Crystal, Space group, Method, net spin moment [μ_B/atom]
Ba2MoO5, Pna21, r²SCAN+U, 0.00